First-principles data

## LaAgAl₆ (P4/mmm, #123)
PBEsol+D3(BJ) results
density of electronic states g(E) within roughly 0.2 eV on either side of the Fermi level: 0.277 states/eV per atom

## Mo₂N (R3̄m, #166), under an applied pressure of 8 GPa
PBEsol+SOC results
theoretical bandgap: 0.0 eV
lab value: Mo2N (phase not stated) at ambient pressure: band gap = 0 eV (a metal, no gap)

## Ti₂RhPtGa₂ (P6̄m2, #187)
SevenNet-l3i5 (machine-learned potential) results
V/N: 15 A^3/atom

## Au₂Ga₂Se₃Te (C2, #5)
hybrid DFT (HSE06) results
theoretical direct band gap: 0.971 eV

## MgMoN2 (P63/mmc), at 3 GPa
DFT (r2SCAN) results
remark: without LO-TO splitting
highest optical phonon frequency at Γ: 804 cm-1

## Sc2PtPd (P4/mmm)
HSE12s results
remark: without LO-TO splitting
highest optical phonon frequency at Γ: 307 cm-1

## Ge₅S₂Se₃ (I4/mmm, #139)
hybrid DFT (HSE06) results
remark: doubtful: the gap is so narrow that the bands may be inverted
hole effective mass m_h* harmonically averaged over directions: 0.052 mₑ

## cubic spinel CdIn₂O₄, biaxially strained by +1% in the (110) plane
DFT (r2SCAN) results
theoretical direct band gap: 1.574 eV